Calculations on Rh₆MnNb (P4/mmm) with r²SCAN yield a plasma energy ħω_p of 4.29 eV, a root-mean-square Fermi velocity of 3.66 ×10⁵ m/s, a resistivity–mean free path product (ρλ) of 10.7 ×10⁻¹⁶ Ω m², a min. plasma freq. of 4.23 eV, a maximum plasma energy ħω_p of 4.40 eV and a ρ0λ along the best axis of 9.59 ×10⁻¹⁶ Ω m². With r²SCAN, we obtain for RhY₂P (Amm2) a plasma energy ħω_p of 1.15 eV, a root-mean-square Fermi velocity of 2.72 ×10⁵ m/s, a resistivity–mean free path product (ρλ) of 113 ×10⁻¹⁶ Ω m², a min. plasma freq. of 0.66 eV, a maximum plasma energy ħω_p of 1.37 eV and a ρ0λ along the best axis of 75.2 ×10⁻¹⁶ Ω m². Calculations on Ce₃Li₅S₈ (R-3m) with r²SCAN yield a plasma energy ħω_p of 0.19 eV, a root-mean-square Fermi velocity of 0.17 ×10⁵ m/s, a resistivity–mean free path product (ρλ) of 263 ×10⁻¹⁶ Ω m², a min. plasma freq. of 0.03 eV, a maximum plasma energy ħω_p of 0.23 eV and a ρ0λ along the best axis of 177 ×10⁻¹⁶ Ω m². With r²SCAN, we obtain for Zr2Fe2Ga (P4/mbm) a plasma energy ħω_p of 3.60 eV, a root-mean-square Fermi velocity of 3.18 ×10⁵ m/s, a resistivity–mean free path product (ρλ) of 13.4 ×10⁻¹⁶ Ω m², a min. plasma freq. of 3.17 eV, a maximum plasma energy ħω_p of 4.34 eV and a ρ0λ along the best axis of 9.79 ×10⁻¹⁶ Ω m². With r²SCAN, we obtain for Al₄Ga₃Zn (Imm2) a plasma energy ħω_p of 8.46 eV, a root-mean-square Fermi velocity of 12.3 ×10⁵ m/s, a resistivity–mean free path product (ρλ) of 9.02 ×10⁻¹⁶ Ω m², a min. plasma freq. of 7.91 eV, a maximum plasma energy ħω_p of 8.78 eV and a ρ0λ along the best axis of 8.22 ×10⁻¹⁶ Ω m². Calculations on BaLaIrO6 (P312) with r²SCAN yield a plasma energy ħω_p of 0.89 eV, a root-mean-square Fermi velocity of 0.99 ×10⁵ m/s, a resistivity–mean free path product (ρλ) of 65.2 ×10⁻¹⁶ Ω m², a min. plasma freq. of 0.69 eV, a maximum plasma energy ħω_p of 1.21 eV and a ρ0λ along the best axis of 36.0 ×10⁻¹⁶ Ω m². With r²SCAN, we obtain for Sn₈AgPd₂ (C2/m) a plasma energy ħω_p of 4.71 eV, a root-mean-square Fermi velocity of 7.15 ×10⁵ m/s, a resistivity–mean free path product (ρλ) of 17.2 ×10⁻¹⁶ Ω m², a min. plasma freq. of 4.31 eV, a maximum plasma energy ħω_p of 5.25 eV and a ρ0λ along the best axis of 14.9 ×10⁻¹⁶ Ω m². Calculations on Fe₅Te₄ (C2/m) with r²SCAN yield a plasma energy ħω_p of 1.97 eV, a root-mean-square Fermi velocity of 2.83 ×10⁵ m/s, a resistivity–mean free path product (ρλ) of 38.5 ×10⁻¹⁶ Ω m², a min. plasma freq. of 1.67 eV, a maximum plasma energy ħω_p of 2.39 eV and a ρ0λ along the best axis of 27.8 ×10⁻¹⁶ Ω m². With r²SCAN, we obtain for PtFe₃P₈ (P2/m) a plasma energy ħω_p of 2.12 eV, a root-mean-square Fermi velocity of 4.13 ×10⁵ m/s, a resistivity–mean free path product (ρλ) of 45.7 ×10⁻¹⁶ Ω m², a min. plasma freq. of 0.66 eV, a maximum plasma energy ħω_p of 3.15 eV and a ρ0λ along the best axis of 20.7 ×10⁻¹⁶ Ω m². With r²SCAN, we obtain for PtCeH (Cmcm) a plasma energy ħω_p of 2.65 eV, a root-mean-square Fermi velocity of 2.52 ×10⁵ m/s, a resistivity–mean free path product (ρλ) of 22.6 ×10⁻¹⁶ Ω m², a min. plasma freq. of 2.39 eV, a maximum plasma energy ħω_p of 2.91 eV and a ρ0λ along the best axis of 19.3 ×10⁻¹⁶ Ω m². With r²SCAN, we obtain for Hg₃FrF₉ (P6/mmm) a plasma energy ħω_p of 2.82 eV, a root-mean-square Fermi velocity of 4.41 ×10⁵ m/s, a resistivity–mean free path product (ρλ) of 27.8 ×10⁻¹⁶ Ω m², a min. plasma freq. of 2.46 eV, a maximum plasma energy ħω_p of 3.44 eV and a ρ0λ along the best axis of 20.1 ×10⁻¹⁶ Ω m². Calculations on BiSn₄Au₃Sr₂ (P-4m2) with r²SCAN yield a plasma energy ħω_p of 3.31 eV, a root-mean-square Fermi velocity of 5.92 ×10⁵ m/s, a resistivity–mean free path product (ρλ) of 29.1 ×10⁻¹⁶ Ω m², a min. plasma freq. of 1.78 eV, a maximum plasma energy ħω_p of 3.86 eV and a ρ0λ along the best axis of 22.2 ×10⁻¹⁶ Ω m². With r²SCAN, we obtain for Bi₃Pd₈Te (Cm) a plasma energy ħω_p of 3.26 eV, a root-mean-square Fermi velocity of 4.09 ×10⁵ m/s, a resistivity–mean free path product (ρλ) of 20.2 ×10⁻¹⁶ Ω m², a min. plasma freq. of 2.51 eV, a maximum plasma energy ħω_p of 3.65 eV and a ρ0λ along the best axis of 16.3 ×10⁻¹⁶ Ω m². Calculations on Mg5CuAg2 (Pbam) with r²SCAN yield a plasma energy ħω_p of 6.65 eV, a root-mean-square Fermi velocity of 10.3 ×10⁵ m/s, a resistivity–mean free path product (ρλ) of 12.1 ×10⁻¹⁶ Ω m², a min. plasma freq. of 6.16 eV, a maximum plasma energy ħω_p of 6.91 eV and a ρ0λ along the best axis of 11.5 ×10⁻¹⁶ Ω m². With r²SCAN, we obtain for AlMn₂ (I4/mmm) a plasma energy ħω_p of 4.08 eV, a root-mean-square Fermi velocity of 3.30 ×10⁵ m/s, a resistivity–mean free path product (ρλ) of 11.4 ×10⁻¹⁶ Ω m², a min. plasma freq. of 2.82 eV, a maximum plasma energy ħω_p of 5.84 eV and a ρ0λ along the best axis of 6.38 ×10⁻¹⁶ Ω m². Calculations on ordered Sr₀.₅Ca₂.₅Zn₂ (P4/mmm) with r²SCAN yield a plasma energy ħω_p of 4.42 eV, a root-mean-square Fermi velocity of 5.36 ×10⁵ m/s, a resistivity–mean free path product (ρλ) of 15.5 ×10⁻¹⁶ Ω m², a min. plasma freq. of 3.63 eV, a maximum plasma energy ħω_p of 4.77 eV and a ρ0λ along the best axis of 13.9 ×10⁻¹⁶ Ω m².